Compound, Space group, Method, Surface formation energy [J/m2]
La3ThCN3(310) slab, No. 221, r2SCAN meta-GGA, 0.80
La4Ru3Al5(001) slab, No. 38, r2SCAN meta-GGA, 1.16